crystal, space group, case, method, remark, result
HfZrO4, P2_1, "Sb atom occupying a Hf lattice site (SbHf), atomically ordered alloy, each species in equilibrium with its pure elemental phase", DFT-HSE06, a hybrid suits this metal reservoir poorly; not checked against measurements, midgap formation energy 7.51 eV; defect charge state q (E_F at midgap) 1 e; defect formation energy of the +1 charge state for E_F at the valence band edge 4.64 eV; defect formation energy of the -1 charge state for E_F at the valence band edge 11.16 eV
InGaZnO4 in the amorphous phase, -, "O atom (bonded to 1 In, 1 Ga and 1 Zn; 2.95 Å from the defect) at an O vacancy holding one H (charge -1; as H on metal; the missing O was bonded to 2 Ga and 1 Zn; nearest metals Ga at 1.9 Å, Zn at 2.1 Å, Ga at 2.7 Å, Ga at 3.1 Å and Zn at 3.4 Å)", LAK on r2SCAN geometries, "such values missed their lab check; a learned potential made the glass; it may ionize in a larger cell; metals trap two of the electrons, and in HSE06 such forms are almost never as stable as charge +1", electric quadrupole coupling constant C_Q of the O-17 nucleus 3.35 MHz
"Mg-substituted rutile TiO2 (12-f.u. supercell, 1 Mg_Ti, 1 oxygen vacancy)", -, "most stable configuration found, fully relaxed, Pm symmetry, ideal rutile axes, a ≤ b", r2SCAN+rVV10, "this method missed its lab check; the cell is polar, so this may be a frozen ferroelectric's response; undoped rutile TiO2 comes out much too soft", "wavenumber of the soft transverse optical phonon polarised along a 80 cm^-1; b-axis soft-mode frequency 80 cm^-1; frequency of the soft mode polarized along c 42 cm^-1; soft-mode fraction of the ionic dielectric tensor component ε_ion,aa 0.12; b-axis soft-mode contribution normalized to the b-axis ionic dielectric constant 0.12; fractional soft-mode contribution to ε_ion along c 0.35"
the reaction HCl* + O* → OH* + Cl* on Al-terminated RuAl(100), -, -, rev-vdW-DF2, this method missed its lab check, energy barrier measured from the isolated adsorbed reactants 0.12 eV